Simulation summary

formula, case, theory, remark, In 3d core-level shift (CLS) from the mean In binding energy in the pristine film [eV]
a-InGaZnO4 at a low density of 5.53 g/cm³, "In atom (with a share of the trapped electrons; neighbours O at 2.09, 2.15, 2.22 and 2.28 Å; nearest metal In at 2.68 Å; 4.54 Å from the defect) at an O vacancy holding one H (charge -1; as H on metal; the missing O was bonded to 1 In, 1 Ga and 1 Zn; nearest metals Ga at 1.8 Å, Zn at 1.9 Å, In at 2.6 Å, Ga at 2.8 Å and Ga at 3.4 Å)", LAK ΔSCF on r2SCAN geometries, "not checked against measurements; a learned potential made the glass; metals trap two of the electrons, and in HSE06 such forms are almost never as stable as charge +1; without the cell's charged background, about 0.2 eV higher per unit of positive charge", -0.26